Compound	Space group	System	Functional	Remark	Specific surface energy [J m⁻²]
SrAg2GaSn	No. 44	(010)-oriented surface, 4.5 Å thick film	r2SCAN	-	0.79
Sr3GeO	No. 62	(001)-oriented surface, 10.6 Å thick film	HSE06	doubtful: it includes the strain energy of another functional's geometry	0.60
W4Mo5	No. 139	(110)-oriented surface, 13.3 Å thick film	EAM (force field)	-	2.29
Co2AgSn4	No. 166	(10-11)-oriented surface, 3.6 Å thick film	r2SCAN+rVV10	doubtful: it includes the strain energy of another functional's geometry	1.07
In2Al3P5	No. 160	(11-20)-oriented surface, 4.0 Å thick film	PBEsol	-	0.67
Y2PtSi	No. 38	(010)-oriented surface, 9.9 Å thick film	rev-vdW-DF2	doubtful: it includes the strain energy of another functional's geometry	1.58
Au3InAl	No. 11	(010)-oriented surface, 8.5 Å thick film	r2SCAN	-	0.81
ZnInF6	R-3	(11-20) surface, 7.9 Å film	LDA	doubtful: it includes the strain energy of another functional's geometry	0.68